First-principles data

[r2SCAN+rVV10] P63/mmc Zn (0001)/F-43m BeS (110), fit 3 (remark: this method failed a lab check: work of separation): ideal work of separation = 0.300 J/m2